Simulation summary

Zr3ZnN (Cmcm), (110) surface, 6.4 Å film by HSEsol → theoretical band gap 0.0 eV
Sn6Se2S3 (C2) by DFT-HSE06 → theoretical band gap 0.0 eV
ZrRuSb (F-43m), (110) surface, 6.6 Å film by HISS → theoretical band gap 0.0 eV
Sc3IrGa2Al3 intermetallic (#189) by DFT-HSE06 → theoretical band gap 0.0 eV
PuCu2Si2 (plutonium copper silicide) (#139), (1 0 0) slab, 5.9 Å film by DFT-HSE06 (remark: not the ground state) → theoretical band gap 0.0 eV
Y2InSn2 intermetallic (#127), (1 0 0) slab, 11.6 Å film by DFT-HSE06 → theoretical band gap 0.0 eV
RhGeTe (0 1 0) surface (#61), 9.6 Å film by DFT-HSE06 → theoretical band gap 0.0 eV
ZrNb3N4 (zirconium niobium nitride) (#187), (11-20) slab, 4.5 Å film by DFT-HSE06 → theoretical band gap 0.0 eV
AlYCO (11-20) surface (#186), 3.4 Å film by N12-SX → theoretical band gap 2.2 eV
SnGeSe3 (#162), isolated sheet, 1 layer by DFT-HSE06 → theoretical band gap 0.0 eV
AuCu5Sn6 intermetallic (#162), (11-20) slab, 7.2 Å film by DFT-HSE06 → theoretical band gap 0.0 eV
Ni2PtF8 (nickel platinum fluoride), (001)-oriented film, about 8 Å thick (on the ordered crystal's own axes), with Cl for the outermost F by DFT-HSE06 → theoretical band gap 3.3 eV